DFT results

* (101̄)-oriented Hf₃TiNi₄Ge₄ surface in Pm, NSP calculation: DFT-r2SCAN γ_surf 2.02 J/m²
* Be4Al in I4/m: DFT-r2SCAN formation enthalpy 0.27 eV atom⁻¹
* rock-salt cadmium telluride: r2SCAN+rVV10 total magnetic moment per atom 0.00 μ_B/atom
* Y4Bi3O6F9 in Pc: DFT-r2SCAN density ρ 6.78 g/cm^3, formation energy ΔEcp relative to the most competing phases 26 meV per atom, energy of cohesion 5.49 eV atom⁻¹
* K₃As₄OBr₂Cl₄F₇ in P1: DFT-HSE06 total magnetic moment per atom 0.00 μ_B/atom
* Tl₂HgInO₄ in P4/mmm: DFT-r2SCAN total magnetic moment per atom 0.00 μ_B/atom
* r-BN in R3m, carriers: holes: full matrix elements in PBEsol, on HSE06's bands (remark: not converged) mobility of holes computed using the full matrix elements 130 cm²/(V s)
* Cu₂Ti₃O₈ in C2/m: r2SCAN+U frequency of the lowest-lying optical mode 95 cm^-1
* chalcopyrite TlAgS₂: DFT-HSE06 computed bandgap energy 0.39 eV [measured: TlAgS2 (phase not stated): band gap 1.1 eV]
* MgAlBiTe in R3m: r2SCAN+rVV10 modulus of rigidity 18 GPa, Young's modulus (Y) 48 GPa
* magnesium bismuthide in P4₂/nmc: DFT-r2SCAN formation enthalpy -0.33 eV atom⁻¹ [measured: Mg3Bi2 (La2O3 type (D5_2), P-3m1): formation enthalpy -155 kJ/mol (298 K)]
* HgGa₂Te₂ in P3̄m1: r2SCAN+rVV10 total magnetic moment per atom 0.00 μ_B/atom